First-principles data

* Co2RuNi2Al5 in P4mm, tetragonal, -1.5% axial strain in the [001] direction: N12 net moment 0.02 μB per atom
* Ca2Au2Cu3 in C2/m, monoclinic: DFT-PBEsol density of states within about 0.2 eV of the Fermi level 0.318 states/eV per atom
* CrP2Se6 in R3, rhombohedral: DFT-r2SCAN net moment 0.22 μB per atom
* Hf3Zr2MnGaSb2 in Amm2, orthorhombic, non-spin-polarized: TPSS (remark: doubtful: it includes the strain energy of another functional's geometry) energy relative to the ferromagnetic start 1105 meV per Mn atom
* silver cyanide in R3m, rhombohedral, under biaxial strain of +1% in the (11-20) plane, other dimensions fixed: GW (G0W0@PBEsol) calculated band gap 5.69 eV
* HgBe2Te3 in Imm2: DFT-r2SCAN transverse speed of sound in a polycrystal 2.154 km/s, elastic Debye temperature 239.9 K
* Rh6IrPt in P4/mmm, tetragonal: PBEsol+DMFT largest lasting moment of a d shell in the paramagnet 0.148 μB, largest instantaneous moment of a d shell 1.319 μB, mass enhancement of the quasiparticles 1.179
* rocksalt niobium monocarbide in Fm-3m, cubic, -1.6% biaxial strain parallel to (110): DFT-r2SCAN density 7.914 g/cm³, mean distance to the nearest neighbour 2.205 Å, shortest distance from Nb to its first shell of neighbours 2.205 Å, longest distance from Nb to its first shell of neighbours 2.235 Å, strain normal to the (110) plane 1.025 % [experiment: unstrained NbC (rock-salt, Fm-3m): density 7.6 g/cm³]